Calculated properties

1. tetragonal Zn4SSe3 (I-42m): r²SCAN (remark: without LO-TO splitting) highest zone-center phonon 295 cm-1
2. cubic Mg2PtAg (Fm-3m): WC+SOC density of states within about 0.2 eV of the Fermi level 0.318 states/eV per atom, mean Fermi velocity 10.06 10⁵ m/s